[HSE] Pd₃Se₄ (space group C2/m), -0.5% uniaxial strain parallel to [100]: density of states N(E) averaged over approximately E_F ± 0.2 eV = 0.342 states/eV per atom
[r²SCAN] Cd₃GeO (space group Pm3̄m), in the Ca₃GeO lattice: density of states N(E) averaged over approximately E_F ± 0.2 eV = 0.355 states/eV per atom
[DFT-LDA] HfZrNi₄Si₄ (space group Cmmm): density of states N(E) averaged over approximately E_F ± 0.2 eV = 0.580 states/eV per atom
[GGA-PBEsol] PtInSi (space group P4/nmm), +0.75% uniaxial strain parallel to [110]: density of states N(E) averaged over approximately E_F ± 0.2 eV = 0.328 states/eV per atom, energy difference ΔE with respect to the unstrained lattice = 0.320 meV atom⁻¹, tension-positive uniaxial stress = 0.611 GPa
[mBEEF] LaCoBi2 (space group P4/nmm): density of states N(E) averaged over approximately E_F ± 0.2 eV = 0.610 states/eV per atom, spin polarisation near the Fermi level = -48.51 %, highest spin magnetic moment among all atomic sites = 1.589 μ_B
[HSE12s] MgLa₂NiIn (space group P4/mmm), [110], [001] shear strain component = +3%: density of states N(E) averaged over approximately E_F ± 0.2 eV = 0.637 states/eV per atom, energy difference ΔE with respect to the unstrained lattice = 1.985 meV atom⁻¹, shear stress = 0.738 GPa
[HSE] PdNiCu₃ (space group C2/c), in the PdAuCu₃ lattice: density of states N(E) averaged over approximately E_F ± 0.2 eV = 0.323 states/eV per atom
[PBEsol+U+SOC] Y5P4S (space group Immm): density of states N(E) averaged over approximately E_F ± 0.2 eV = 0.177 states/eV per atom
[DFT-LDA] aluminum diboride (space group P6/mmm), in the MgB₂ lattice: density of states N(E) averaged over approximately E_F ± 0.2 eV = 0.146 states/eV per atom
[r²SCAN] Fe4Ni2CdGa (space group P-4m2): density of states N(E) averaged over approximately E_F ± 0.2 eV = 0.741 states/eV per atom, spin polarisation near the Fermi level = -52.75 %, highest spin magnetic moment among all atomic sites = 2.946 μ_B
[MN15-L] CrRh₃ (space group Pm3̄m), +1.2% uniaxial strain parallel to [111] (remark: doubtful): density of states N(E) averaged over approximately E_F ± 0.2 eV = 1.056 states/eV per atom, Fermi-surface average of v_F = 4.633 10⁵ m/s, spin polarisation near the Fermi level = 23.58 %, highest spin magnetic moment among all atomic sites = 3.511 μ_B
[rev-vdW-DF2] Co₄AgAl₅ (space group P4/mmm): density of states N(E) averaged over approximately E_F ± 0.2 eV = 0.517 states/eV per atom, highest spin magnetic moment among all atomic sites = 0.001 μ_B
[PBEsol+SOC] L12 TiCo₃: density of states N(E) averaged over approximately E_F ± 0.2 eV = 1.344 states/eV per atom, highest spin magnetic moment among all atomic sites = 0.958 μ_B, magnitude of the largest atomic orbital magnetic moment = 0.050 μ_B
[DFT-LDA] ordered Sn₀.₅Ge₀.₅ (space group Amm2), -1.5% uniaxial strain parallel to [100]: density of states N(E) averaged over approximately E_F ± 0.2 eV = 0.378 states/eV per atom, tension-positive uniaxial stress = -1.545 GPa
[TM] Pt₆ZnSb (space group P4/mmm), -2.4% equibiaxial strain in (001): density of states N(E) averaged over approximately E_F ± 0.2 eV = 0.524 states/eV per atom
[r²SCAN] BaCo₂H₆ (space group P6/mmm): density of states N(E) averaged over approximately E_F ± 0.2 eV = 0.306 states/eV per atom, spin polarisation near the Fermi level = -64.73 %, highest spin magnetic moment among all atomic sites = 1.345 μ_B
[HSE] TiCuAl₂ (space group P4/mmm), in the TiPtAl₂ lattice: density of states N(E) averaged over approximately E_F ± 0.2 eV = 0.319 states/eV per atom, Fermi-surface average of v_F = 6.203 10⁵ m/s
[revTPSS] CdO (space group Fm-3m), -2% biaxial strain in the (001) plane: density of states N(E) averaged over approximately E_F ± 0.2 eV = 0.141 states/eV per atom, energy difference ΔE with respect to the unstrained lattice = 8.540 meV atom⁻¹, average in-plane stress (tensile positive) = -5.381 GPa
[DFT-LDA] cubic perovskite strontium ferrate(IV) (space group Pm3̄m): density of states N(E) averaged over approximately E_F ± 0.2 eV = 0.241 states/eV per atom, spin polarisation near the Fermi level = -34.09 %, highest spin magnetic moment among all atomic sites = 2.583 μ_B; vs measured: ordered moment = 2.7 μB (cubic perovskite, for Fe, spiral order, near-stoichiometric oxygen)
[MS1] PdGeSe₄ (space group P2/m): density of states N(E) averaged over approximately E_F ± 0.2 eV = 0.084 states/eV per atom
[r²SCAN] ordered PbGe₀.₄Sn₀.₆ (space group Imm2), +1% equibiaxial strain in (010): density of states N(E) averaged over approximately E_F ± 0.2 eV = 0.202 states/eV per atom, energy difference ΔE with respect to the unstrained lattice = 1.268 meV atom⁻¹, average in-plane stress (tensile positive) = 0.644 GPa
[DFT-LDA] Hf₅ZrSe₃ (space group R3): density of states N(E) averaged over approximately E_F ± 0.2 eV = 0.320 states/eV per atom
[SCAN] Ir₇Ga (space group Fm3̄m) (remark: doubtful): density of states N(E) averaged over approximately E_F ± 0.2 eV = 0.764 states/eV per atom
[PBEsol+SOC] VCrAs2 (space group Pmc21): density of states N(E) averaged over approximately E_F ± 0.2 eV = 0.812 states/eV per atom
[HSE] Mg₄In₃Sn (space group P4/mmm) (remark: doubtful): density of states N(E) averaged over approximately E_F ± 0.2 eV = 0.330 states/eV per atom
[OFR2] TaW₇ (space group I4/mmm): density of states N(E) averaged over approximately E_F ± 0.2 eV = 0.371 states/eV per atom
[optB88-vdW] ZrNbSiGe (space group Pmmm), -1% biaxial strain in the (100) plane: density of states N(E) averaged over approximately E_F ± 0.2 eV = 0.586 states/eV per atom, Fermi-surface average of v_F = 5.228 10⁵ m/s
[r²SCAN] Pd₂CuGe (space group Fm3̄m): density of states N(E) averaged over approximately E_F ± 0.2 eV = 0.414 states/eV per atom, Fermi-surface average of v_F = 8.023 10⁵ m/s
[vdW-DF-cx] Ba2TcSe4 (space group I4/mmm), +2.4% biaxial strain in the (100) plane: density of states N(E) averaged over approximately E_F ± 0.2 eV = 0.617 states/eV per atom
[GGA-PBEsol] MnCu₂Ga (space group Fm3̄m), initial space group: Fm-3m: density of states N(E) averaged over approximately E_F ± 0.2 eV = 0.328 states/eV per atom, Fermi-surface average of v_F = 7.452 10⁵ m/s, spin polarisation near the Fermi level = 0.68 %, Voigt–Reuss–Hill shear modulus = 34.97 GPa, E_Hill = 96.80 GPa, elastic stiffness c11 = 143.0 GPa
[rev-vdW-DF2] WPtS₄ (space group P3̄m1): density of states N(E) averaged over approximately E_F ± 0.2 eV = 0.194 states/eV per atom
[HISS] Ce₃Ni₂B₂N₃ (space group I4/mmm), +1% equibiaxial strain in (001): density of states N(E) averaged over approximately E_F ± 0.2 eV = 0.481 states/eV per atom